First-principles data

With PET-OMat-S (machine-learned potential), we obtain for trigonal PdRhIr in #164 an arithmetic mean of the Voigt and Reuss shear moduli of 109.3 GPa, a polycrystalline Young's modulus (Hill) of 283.5 GPa, an elastic stiffness constant C11 of 431.3 GPa, an elastic stiffness constant C12 of 161.0 GPa, an elastic stiffness constant C13 of 127.6 GPa and an elastic stiffness constant C33 of 404.8 GPa.
With PET-MAD-S 1.6 (machine-learned potential), we obtain for monoclinic ZnCd₄STe₂Se₂ in #5 an arithmetic mean of the Voigt and Reuss shear moduli of 16.62 GPa, a polycrystalline Young's modulus (Hill) of 44.60 GPa, a highest zone-center phonon frequency of the computed cell of 267.1 cm⁻¹, an energy of mixing ΔE_mix (reference states: Cd₄ZnSTe₄ and Cd₄ZnSSe₄, both in space group Imm2) of 7.988 meV/atom, a Poisson's ratio νH in the Hill approximation of 0.341 and a longitudinal wave velocity of the polycrystalline aggregate of 3.555 km s⁻¹.
With MACE-MPA-0 (machine-learned potential), we obtain for Sc2CoRh3Sn2 in Fmmm an arithmetic mean of the Voigt and Reuss shear moduli of 51.26 GPa, a polycrystalline Young's modulus (Hill) of 136.8 GPa, a highest zone-center phonon frequency of the computed cell of 222.1 cm⁻¹, an energy of mixing ΔE_mix (reference states: ScCo₂Sn and ScRh₂Sn, both in space group P4/mmm) of 13.13 meV/atom, a Poisson's ratio νH in the Hill approximation of 0.335 and a longitudinal wave velocity of the polycrystalline aggregate of 4.835 km s⁻¹.
Calculations on orthorhombic Pd₅Co in #65 with PET-OMat-S (machine-learned potential) yield an arithmetic mean of the Voigt and Reuss shear moduli of 57.28 GPa, a polycrystalline Young's modulus (Hill) of 153.0 GPa, a Poisson's ratio νH in the Hill approximation of 0.336, a longitudinal wave velocity of the polycrystalline aggregate of 4.565 km s⁻¹, a transverse sound velocity vt of the polycrystalline aggregate of 2.269 km s⁻¹ and an elastic-constant Debye temperature TD of 309.5 K.